We ran harmonic transition-state theory on r²SCAN+rVV10//rev-vdW-DF2 on the reaction AlH3(N(CH3)3)* → AlH3* + N(CH3)3* on Al/Ni-terminated NiAl(110) precovered with 6.4 Cl per nm² (simulation cell of 0.94 nm² in the surface plane) (remark: the same calculation in rev-vdW-DF2 missed its lab check on clean surfaces' barriers; the layer rearranges into a higher form than its reference, and a lower one may exist; the search may have missed a lower arrangement of the layer; only an estimate, as no saddle converged; may be too fast, as any rise to the separated fragments isn't counted) and found that its log10 of the forward rate constant in s⁻¹ (200 °C) is -1.4, its log10 of the forward rate constant in s⁻¹ (300 °C) is 1.5 and its log10 of the forward rate constant in s⁻¹ (400 °C) is 3.6. When the dissociation of adsorbed HCOO into adsorbed CO2 and H on Ir(111) is calculated with harmonic transition-state theory on r²SCAN+rVV10//rev-vdW-DF2 (remark: the same calculation in rev-vdW-DF2 missed its lab check on barriers), the log10 of the forward rate constant in s⁻¹ (200 °C) is 3.4, the log10 of the forward rate constant in s⁻¹ (300 °C) is 5.1, the log10 of the forward rate constant in s⁻¹ (400 °C) is 6.3 and the log10 of the backward rate constant in s⁻¹ (300 °C, per site at unit coverages) is 3.9. We ran harmonic transition-state theory on optB88-vdW//rev-vdW-DF2 on the dissociation of adsorbed OH into adsorbed H and O on Mo(111) (remark: the same calculation in rev-vdW-DF2 missed its lab check on barriers) and found that its log10 of the forward rate constant in s⁻¹ (200 °C) is 5.0, its log10 of the forward rate constant in s⁻¹ (300 °C) is 6.4, its log10 of the forward rate constant in s⁻¹ (400 °C) is 7.4 and its log10 of the backward rate constant in s⁻¹ (300 °C, per site at unit coverages) is 0.4. When the reaction NO* → N* + O* on Al-terminated θ-CuAl2(001) is calculated with harmonic transition-state theory on rev-vdW-DF2 (remark: this method missed its lab check on barriers; the saddle has no imaginary mode on a rigid slab; the surface itself rearranges), the log10 of the forward rate constant in s⁻¹ (200 °C) is 11.6, the log10 of the forward rate constant in s⁻¹ (300 °C) is 11.8, the log10 of the forward rate constant in s⁻¹ (400 °C) is 12.0 and the log10 of the backward rate constant in s⁻¹ (300 °C, per site at unit coverages) is -19.7. We ran harmonic transition-state theory on optB88-vdW//rev-vdW-DF2 on the dissociation of adsorbed CCHCHCCHC to adsorbed CHCCHCHC and C on the Rh(111) surface with atomic oxygen preadsorbed at a coverage of 6.0 nm⁻² (simulation cell of 1.01 nm² in the surface plane) (remark: the same calculation in rev-vdW-DF2 missed its lab check on clean surfaces' barriers; the layer rearranges into a higher form than its reference, and a lower one may exist) and found that its log10 of the forward rate constant in s⁻¹ (200 °C) is -1.9, its log10 of the forward rate constant in s⁻¹ (300 °C) is 0.7, its log10 of the forward rate constant in s⁻¹ (400 °C) is 2.6 and its log10 of the backward rate constant in s⁻¹ (300 °C, per site at unit coverages) is 4.3. We ran harmonic transition-state theory on optB88-vdW//rev-vdW-DF2 on cyclo[C(O)CCHCHCH]_ad → CHCHCHCCO_ad on the (111) surface of Cu (remark: the same calculation in rev-vdW-DF2 missed its lab check on barriers) and found that its log10 of the forward rate constant in s⁻¹ (200 °C) is -0.7, its log10 of the forward rate constant in s⁻¹ (300 °C) is 1.9, its log10 of the forward rate constant in s⁻¹ (400 °C) is 3.7 and its log10 of the backward rate constant in s⁻¹ (300 °C) is 5.4. When the reaction Co(Cp)* → Co(cyclo[CCHCHCHCH])* + H* on Si-terminated CoSi2(111) is calculated with harmonic transition-state theory on RPBE//rev-vdW-DF2, the log10 of the forward rate constant in s⁻¹ (200 °C) is -7.1, the log10 of the forward rate constant in s⁻¹ (300 °C) is -3.7, the log10 of the forward rate constant in s⁻¹ (400 °C) is -1.2 and the log10 of the backward rate constant in s⁻¹ (300 °C, per site at unit coverages) is 1.5. We ran harmonic transition-state theory on r²SCAN+rVV10//rev-vdW-DF2 on the elementary step NH3* + * → NH2* + H* on Al3Ti(110) with Al termination (remark: the same calculation in rev-vdW-DF2 missed its lab check on barriers) and found that its log10 of the forward rate constant in s⁻¹ (200 °C) is 0.7, its log10 of the forward rate constant in s⁻¹ (300 °C) is 2.7, its log10 of the forward rate constant in s⁻¹ (400 °C) is 4.1, its log10 of the backward rate constant in s⁻¹ (300 °C, per site at unit coverages) is -0.5 and its log10 of the reaction probability per collision from the gas (300 °C) is -4.8. When TiH(NH2)Cl(ads) → TiHCl(ads) + NH2(ads) on mixed-terminated (N/Ti) TiN(100) is calculated with harmonic transition-state theory on optB88-vdW//rev-vdW-DF2 (remark: the same calculation in rev-vdW-DF2 missed its lab check on barriers), the log10 of the forward rate constant in s⁻¹ (200 °C) is -3.6, the log10 of the forward rate constant in s⁻¹ (300 °C) is -0.7, the log10 of the forward rate constant in s⁻¹ (400 °C) is 1.3 and the log10 of the backward rate constant in s⁻¹ (300 °C, per site at unit coverages) is 10.7. When the reaction ScI2* + H* → ScI* + HI* on the Al/Sc-terminated Al3Sc(111) surface is calculated with harmonic transition-state theory on optB88-vdW//rev-vdW-DF2 (remark: the same calculation in rev-vdW-DF2 missed its lab check on barriers; no saddle, and the path may rise further), the log10 of the forward rate constant in s⁻¹ (200 °C, per site at unit coverages) is -14.5, the log10 of the forward rate constant in s⁻¹ (300 °C, per site at unit coverages) is -9.4 and the log10 of the forward rate constant in s⁻¹ (400 °C, per site at unit coverages) is -5.8. When the reaction CH* → C* + H* on Mo/Si-terminated tetragonal MoSi2(110) is calculated with harmonic transition-state theory on r²SCAN+rVV10//rev-vdW-DF2 (remark: the same calculation in rev-vdW-DF2 missed its lab check on barriers), the log10 of the forward rate constant in s⁻¹ (200 °C) is -4.5, the log10 of the forward rate constant in s⁻¹ (300 °C) is -1.3, the log10 of the forward rate constant in s⁻¹ (400 °C) is 0.9 and the log10 of the backward rate constant in s⁻¹ (300 °C, per site at unit coverages) is 5.5. We ran harmonic transition-state theory on r²SCAN+rVV10//rev-vdW-DF2 on cyclo[C(CH2CH3)CH2CH2CH2CH2](ads) → cyclo[C(CH2CH3)CH2CH2CH2CH](ads) + H(ads) on the mixed Ru/Si-terminated (110) surface of CsCl-structured RuSi (remark: the same calculation in rev-vdW-DF2 missed its lab check on barriers) and found that its log10 of the forward rate constant in s⁻¹ (200 °C) is 11.8, its log10 of the forward rate constant in s⁻¹ (300 °C) is 12.2, its log10 of the forward rate constant in s⁻¹ (400 °C) is 12.5 and its log10 of the backward rate constant in s⁻¹ (300 °C, per site at unit coverages) is 10.0. We ran harmonic transition-state theory on RPBE//rev-vdW-DF2 on the reaction Ru(Me-amd)2(CO)* → Ru(Me-amd)(CO)* + Me-amd* on Ru(0001) (Me-amd: N,N'-dimethylacetamidinate) and found that its log10 of the forward rate constant in s⁻¹ (200 °C) is 13.0, its log10 of the forward rate constant in s⁻¹ (300 °C) is 13.1, its log10 of the forward rate constant in s⁻¹ (400 °C) is 13.1 and its log10 of the backward rate constant in s⁻¹ (300 °C, per site at unit coverages) is 1.2. When the reaction Ni(iPr-dad)* → Ni(CH3CH(CH3)NCHCHNC(CH3)CH3)* + H* on Ni/Si-terminated NiSi(111) (iPr-dad: 1,4-diisopropyl-1,4-diazabutadiene) is calculated with harmonic transition-state theory on optB88-vdW//rev-vdW-DF2 (remark: the same calculation in rev-vdW-DF2 missed its lab check on barriers; the barrier may be far too high, as the path may not begin at the reactant's lowest pose), the log10 of the forward rate constant in s⁻¹ (200 °C) is 4.3, the log10 of the forward rate constant in s⁻¹ (300 °C) is 5.8, the log10 of the forward rate constant in s⁻¹ (400 °C) is 6.8 and the log10 of the backward rate constant in s⁻¹ (300 °C, per site at unit coverages) is 5.3. We ran harmonic transition-state theory on r²SCAN+rVV10//rev-vdW-DF2 on the reaction Me-amd* + HI* → HMe-amd* + I* on Ni(111) (HMe-amd: N,N'-dimethylacetamidine, Me-amd: N,N'-dimethylacetamidinate) (remark: the same calculation in rev-vdW-DF2 missed its lab check on barriers) and found that its log10 of the forward rate constant in s⁻¹ (200 °C, per site at unit coverages) is 10.4, its log10 of the forward rate constant in s⁻¹ (300 °C, per site at unit coverages) is 10.8, its log10 of the forward rate constant in s⁻¹ (400 °C, per site at unit coverages) is 11.1 and its log10 of the backward rate constant in s⁻¹ (300 °C, per site at unit coverages) is -1.7. We ran harmonic transition-state theory on rev-vdW-DF2 on the reaction Ru(Me-amd)(CO)* → Ru(Me-amd)* + CO* on Al-terminated RuAl(100) (Me-amd: N,N'-dimethylacetamidinate) (remark: this method missed its lab check on barriers) and found that its log10 of the forward rate constant in s⁻¹ (200 °C) is -9.9, its log10 of the forward rate constant in s⁻¹ (300 °C) is -5.6, its log10 of the forward rate constant in s⁻¹ (400 °C) is -2.6 and its log10 of the backward rate constant in s⁻¹ (300 °C, per site at unit coverages) is 12.4.